First-principles data

Q: What does rev-vdW-DF2 give for the dissociation of adsorbed BHI into adsorbed BI and H on Mo(321) (remark: a lower path, on which other bonds change too, may exist; further bonds break past the saddle)?
A: The B-H distance in the transition state (breaking bond) is 1.94 Å, the magnitude of the transition state's imaginary frequency (rigid slab) is 854 cm-1, the net Bader charge on the adsorbate in the transition state is -0.87 e and the zero-point correction to the forward barrier is -0.09 eV.